DFT results

RPBE on rescaled r2SCAN geometries gives an unsupported 0.69-nm-thick nanosheet with (100) faces, made of NbAs [I4_1md] (4 layers of atoms, upper face decorated with ordered oxygen adatoms (2.4 nm⁻²), J ∥ [010], T = 300 K) (remark: not checked against measurements; a slightly lower magnetic state may exist; for the clean film: a slightly lower magnetic state may exist) a ballistic conductance normalised by that of the bare film for the same transport direction of 0.624. RPBE on rescaled r2SCAN geometries gives an unsupported 0.57-nm-thick nanosheet with (001) faces, made of TaP [I4_1md] (4 atomic planes, different top and bottom terminations (top: Ta), ordered array of 9 F adatoms per nm² on the upper surface, at 300 K, current flow in the better-conducting in-plane ⟨100⟩ direction) (remark: not checked against measurements; for the clean film: functionals differ widely on its moments) a ballistic conductance normalised by that of the bare film for the same transport direction of 1.11. r²SCAN predicts that an unsupported 1.12-nm-thick nanosheet with (101) faces, made of CuAl2 [I4/mcm] (conduction along [1-1-1] at 300 K, slab of 18 atomic layers cleaved to leave Al 0.34 Å above the underlying Cu plane on each face, ordered array of 4.3 F adatoms per nm² on the upper face) (remark: not checked against measurements; for the clean film: partly reconstructed from the ideal cut) has a ballistic conductance normalised by that of the bare film for the same transport direction of 0.837. PBEsol on rescaled r2SCAN geometries gives an unsupported 1.24-nm-thick nanosheet with (111) faces, made of TiSi2 [Fddd] (shortest axis a, longest axis c, slab of 20 atomic planes terminated by Si on both sides, cut 0.28 Å above the next Si plane, top face carrying an ordered N layer at 4.4 atoms nm⁻², at 300 K with current in the [1-10] direction) (remark: not checked against measurements; for the clean film: partly reconstructed from the ideal cut) a ballistic conductance normalised by that of the bare film for the same transport direction of 0.859.